DFT results

* Mg-for-Zr substitution in amorphous Ru50Zr50, mean over sites: r2SCAN meta-GGA (remark: this method missed its lab check; a learned potential made the glass; only 1 site gave a value; sites were chosen for an easy hop of the host's atom) activation energy of the vacancy hop relative to Zr's own (barrier difference less binding) -0.14 eV
* Li on Zr's site in amorphous Ni50Zr50, mean over sites: RPBE on r2SCAN geometries (remark: the same calculation in r2SCAN missed its lab check; a learned potential made the glass; only 1 site gave a value; sites were chosen for an easy hop of the host's atom) activation energy of the vacancy hop relative to Zr's own (barrier difference less binding) 0.07 eV
* Ge on Zr's site in amorphous Ru50Zr50, mean over sites: r2SCAN meta-GGA (remark: this method missed its lab check; a learned potential made the glass; only 1 site gave a value; sites were chosen for an easy hop of the host's atom) activation energy of the vacancy hop relative to Zr's own (barrier difference less binding) -0.21 eV
* Mg-for-Zr substitution in amorphous Ni50Zr50, mean over sites: RPBE on r2SCAN geometries (remark: the same calculation in r2SCAN missed its lab check; a learned potential made the glass; only 2 sites gave a value; sites were chosen for an easy hop of the host's atom) activation energy of the vacancy hop relative to Zr's own (barrier difference less binding) 0.02 eV